{"compound": "bare Mo(110) versus amorphous Si3N4 with 4.3 F and 4.3 NH per nm²", "system": "initial uptake of Mo(CO)6 with no inhibitor, precursor at 10 Pa", "method": "transition-state theory on optB88-vdW//r²SCAN+rVV10 (no better than guessing on published processes)", "remark": "r2SCAN+rVV10 missed its lab check on sticking probabilities; first steps on ideal surfaces, not a film's selectivity; one patch of a glass that a learned potential made; the slab has a lower form; this approach missed its lab check on selectivity; uptake on Mo(110) may be too high", "log10 of the uptake rate on Mo(110) over that on fluorinated Si3N4 (150 °C)": 12.3, "log10 of the uptake rate on Mo(110) over that on fluorinated Si3N4 (250 °C)": 10.6, "log10 of the uptake rate on Mo(110) over that on fluorinated Si3N4 (350 °C)": 9.5}